ωB97M-V//ωB97X-D3(BJ) gives the gas-phase fragmentation of precursor ion SiCl2(NH2)⁺ to product ion SiCl2⁺ and neutral NH2 (remark: not checked against measurements) a 0 K dissociation energy of 5.36 eV.
ωB97M-V//ωB97X-D3(BJ) gives bond cleavage in gaseous P(O)H⁻ yielding PH⁻ and a neutral O atom (remark: not checked against measurements) a 0 K dissociation energy of 5.91 eV.
ωB97M-V//ωB97X-D3(BJ) gives removal of one neutral hydrogen atom from RhH(PF3)3⁺ in vacuum to leave Rh(PF3)3⁺ (remark: not checked against measurements) a 0 K dissociation energy of 2.17 eV.
ωB97M-V//ωB97X-D3(BJ) predicts that the gas-phase dissociation ScH2(OH)⁺ (rearranged) → ScH2 + OH⁺ (remark: not checked against measurements) has a 0 K dissociation energy of 11.37 eV.